Task: estimate the HSE06 result for a neutral Sn vacancy in rhombohedral Cd3Sn3WO12 (space group R3) (38-atom cell) (remark: doubtful).
Answer: calculated largest energy gap near the Fermi level 1.592 eV

Task: estimate the r2SCAN result for the tetragonal PdCo2Ge2 (101) surface (space group P4/mbm) (8.8 Å film) (remark: doubtful).
Answer: density of states within about 0.2 eV of the Fermi energy 0.476 states/eV per atom, spin polarization ratio near the Fermi energy 8.79 % and max. atomic spin moment ms 1.764 μB

Task: estimate the AM05 result for a neutral Mo vacancy in orthorhombic CaMo2O4 (space group Cmcm) (42-atom cell, from the pure elements) (remark: doubtful: it includes the strain energy of another functional's geometry).
Answer: formation energy -1.23 eV

Q: What does DSH give for a neutral N vacancy (4-fold site) in monoclinic Li4Ca3Si2N6 (space group C2/m) (30-atom cell)?
A: The calculated largest energy gap near the Fermi level is 1.663 eV, the calculated HOMO-LUMO energy gap ΔEHL is 1.484 eV, the total spin moment ms of the cell is 1 μB and the max. atomic spin moment ms is 0.073 μB.

Q: What does PET-OMat-S (machine-learned potential) give for tetragonal GdCo9Si2 (space group I41/amd)?
A: The enthalpy of formation is -0.30 eV per atom.

Q: What does PBEsol+DMFT give for a Cd atom occupying a Nb lattice site in CuAu-type NbIr (1 in 16)?
A: The maximum long-time d-shell magnetic moment in the paramagnetic phase is 0.151 μB and the largest instantaneous d-electron local moment is 1.720 μB.

Q: What does PET-MAD-S 1.6 (machine-learned potential) give for hexagonal Sr3Ca3Sn2Si (space group P-62c)?
A: The S-wave velocity of the polycrystalline material is 2.406 km/s and the Debye temperature ΘD from the average sound velocity is 246.3 K.

Task: estimate the HISS result for the (110) surface of Y3AgZn2 (space group P4/mmm) (10.0 Å film).
Answer: density of states within about 0.2 eV of the Fermi energy 0.668 states/eV per atom

Q: What does rMS-RPBEl give for a neutral Tl vacancy (site 2 of 2) in rhombohedral RbLaTl2I6 (space group R3) (30-atom cell, from the pure elements) (remark: doubtful: it includes the strain energy of another functional's geometry)?
A: The formation energy is 1.93 eV.

Q: What does r2SCAN+SOC give for a Pb atom occupying a Ge lattice site in tetragonal SrMgIrGe2 (space group I-4m2) (1 in 10)?
A: The density of states within about 0.4 eV of the Fermi energy is 0.523 states/eV per atom.

Q: What does r2SCAN give for the (11-20) surface of VGaO2 (space group R-3m) (8.3 Å film)?
A: The density of states within about 0.2 eV of the Fermi energy is 0.306 states/eV per atom.

Task: estimate the PBEsol result for the (010) surface plane of lapieite (CuNiSbS3) (3.7 Å film).
Answer: valence band maximum below the vacuum level 5.15 eV

Q: What does PBEsol+DMFT give for the cubic HfCrRuAl (110) surface (space group F-43m) (11.0 Å film)?
A: The calculated bandgap is 0.00 eV.

Q: What does PBEsol+DMFT give for orthorhombic Y7Ni2Te2 (space group Imm2)?
A: The maximum long-time d-shell magnetic moment in the paramagnetic phase is 0.030 μB, the largest instantaneous d-electron local moment is 1.034 μB and the mass enhancement factor is 1.029.

Task: estimate the SevenNet-l3i5 (machine-learned potential) result for a neutral Zn vacancy in layered perovskite K2ZnF4 (35-atom cell, from the pure elements).
Answer: formation energy 7.11 eV

Task: estimate the PET-OMAD-S+D3(BJ) (machine-learned potential) result for monoclinic Hf3Zr3S2Se10 (space group Cm).
Answer: incompressibility 44 GPa